DFT results

Q: What does r2SCAN give for Au2InGe (R-3m)?
A: The states at the Fermi level per eV per atom of its element (Au 5d) is 0.096, the states at the Fermi level per eV per atom of its element (In 5s) is 0.14, the states at the Fermi level per eV per atom of its element (In 5p) is 0.37, the states at the Fermi level per eV per atom of its element (Ge 4s) is 0.052 and the states at the Fermi level per eV per atom of its element (Ge 4p) is 0.65.

Q: What does r2SCAN give for LaMgAu2Ga2 (P-3m1)?
A: The permittivity at 633 nm (ε1) is -1.2 and the permittivity at 633 nm (ε2) is 13.

Q: What does r2SCAN give for Al$_{9}$Rh$_{3}$La$_{2}$ (C2/c)?
A: The plasma frequency is 2.93 eV, the rms Fermi velocity is 3.85 ×10⁵ m/s, the resistivity times mean free path is 23.6 ×10⁻¹⁶ Ω m², the lowest plasma frequency is 2.17 eV, the highest plasma frequency is 3.42 eV and the resistivity times mean free path along best axis is 18.1 ×10⁻¹⁶ Ω m².

Q: What does r2SCAN give for Ti$_{5}$Hf (Immm)?
A: The resistivity times mean free path along worst axis is 25.3 ×10⁻¹⁶ Ω m².